First-principles data

| Crystal | Space group | Functional | Result |
|---|---|---|---|
| Rb3KNp2Se6 | C2/m, #12 | r2SCAN+rVV10 shifted to the HSE06 gap | static refractive index n(0) 2.28; ε_∞ 5.20; refractive index n (λ = 589 nm) 2.66; birefringence in the long-wavelength limit 0.231; birefringence at 589 nm 0.496; threshold energy for direct absorption of 1 per micrometer 1.91 eV |
| Sn2VBr6 | P21/c, #14 | r2SCAN+U+rVV10 shifted to the HSE06 gap | static refractive index n(0) 2.23; ε_∞ 4.95; refractive index n (λ = 589 nm) 2.35; birefringence in the long-wavelength limit 0.030; birefringence at 589 nm 0.051; threshold energy for direct absorption of 1 per micrometer 2.80 eV |
| Cu3(SeO3)2F2 | C2/m, #12 | r2SCAN+rVV10 shifted to the HSE06 gap | static refractive index n(0) 1.94; ε_∞ 3.77; refractive index n (λ = 589 nm) 2.01; birefringence in the long-wavelength limit 0.227; birefringence at 589 nm 0.284; reciprocal dispersive power 17 |
| Ba2In2O5 | Pmm2 | r2SCAN shifted to the HSE06 gap | static refractive index n(0) 2.02; ε_∞ 4.06; refractive index n (λ = 589 nm) 2.10; birefringence in the long-wavelength limit 0.106; birefringence at 589 nm 0.121; threshold energy for direct absorption of 1 per micrometer 2.90 eV |
| La2CoGaO6 | R-3, #148 | r2SCAN+U shifted to the HSE06 gap | static refractive index n(0) 2.21; ε_∞ 4.89; refractive index n (λ = 589 nm) 2.28; birefringence in the long-wavelength limit 0.038; birefringence at 589 nm 0.041; reciprocal dispersive power 25 |
| KCrP2Se5S2 | C2 | r2SCAN+rVV10 shifted to the HSE06 gap | static refractive index n(0) 2.47; ε_∞ 6.08; refractive index n (λ = 589 nm) 2.70; birefringence in the long-wavelength limit 0.213; birefringence at 589 nm 0.327; threshold energy for direct absorption of 1 per micrometer 2.61 eV |
| SnV3Cl8 | R-3m, #166 | r2SCAN+U+rVV10 shifted to the HSE06 gap | static refractive index n(0) 1.95; ε_∞ 3.79; refractive index n (λ = 589 nm) 2.00; birefringence in the long-wavelength limit 0.093; birefringence at 589 nm 0.102; reciprocal dispersive power 24 |
| LiSbSiO5 | C2/c, #15 | r2SCAN shifted to the HSE06 gap | static refractive index n(0) 1.69; ε_∞ 2.86; refractive index n (λ = 589 nm) 1.71; birefringence in the long-wavelength limit 0.016; birefringence at 589 nm 0.014; reciprocal dispersive power 58 |